Computed values

CuPtBaGe2 (I-4m2) by HSE03+SOC -> volume 21.4 Å³ per atom
ZnCdP4 (Pc) by MS1 -> volume 21.6 Å³ per atom
Ga4PNSb2 (Amm2) by r2SCAN+SOC -> volume 21.6 Å³ per atom
AuS (C2/m) by rev-vdW-DF2 -> volume 21.8 Å³ per atom